Computed values

- Si0.5Ge0.5(100)-(2×1), with one H on each dimer atom, then modified (H replaced by F: 4.9 per nm²), recoil ejection of F from the surface, kick along the outward normal to the F atom, which has 1 F-Si bond to the surface and is outermost, 1.22 nm² cell at 0 K: r²SCAN molecular dynamics (remark: not checked against measurements; may be off, as the trajectory didn't conserve energy well) estimated outward kinetic energy Ek retained by F₃Si after ejection by a recoil of 5.167 eV 0.08 eV